| crystal | space group | system | theory | cell volume per atom [Å^3/atom] |
|---|---|---|---|---|
| orthorhombic In2ClI | Amm2 | under uniaxial strain of +1.5% in the [010] direction | LDA | 30.5 |